Calculated properties

When Ru2PtAgAl (I4mm) is calculated with PBE, the electronic density of states near the Fermi level (within about 0.2 eV) is 1.182 states/eV per atom.